- cubic CuMgYZn (No. 216), at the lattice parameters of MgScCuZn: HISS calculated E_gap 0.0 eV
- LaIrGa3 (I4mm), on the lattice of LaNiGa3: r2SCAN meta-GGA (remark: without LO-TO splitting) ω_max(Γ) 255 cm^-1
- wolframite InNbO4, at 8 gigapascals: HSE06 hybrid DFT first-shell O bond distance (max.) 2.126 Å, change in cell volume -3.919 %
- Li3PTe4 (I-42m): r2SCAN meta-GGA volume per atom 30 A^3/atom
- orthorhombic LaN2OTa (No. 26): r2SCAN meta-GGA formation energy per atom -2.2 eV/atom
- monoclinic CaKRbSe4Zn2 (No. 8): r2SCAN meta-GGA calculated minimum direct band gap 2.357 eV
- anti-K2NiF4-type Bi2Ca4O: r2SCAN meta-GGA lowest zone-center optical phonon frequency (negative if imaginary) 54.46 cm^-1
- Ag2Ga2SSe3 (C2): r2SCAN meta-GGA volume per atom 24 A^3/atom